We ran PBEsol+DMFT on Hf<sub>2</sub>CrN<sub>3</sub> (Immm, #71) and found that its maximum dynamically screened moment of a d shell in the paramagnetic state is 2.388 Bohr magnetons and its max. instantaneous d moment is 2.808 Bohr magnetons. We ran PBEsol+DMFT on an iron atom occupying an aluminum lattice site in high-temperature hexagonal BaAl<sub>2</sub>O<sub>4</sub> (Fe doping level: 8.33%) and found that its maximum dynamically screened moment of a d shell in the paramagnetic state is 4.655 Bohr magnetons and its max. instantaneous d moment is 4.686 Bohr magnetons.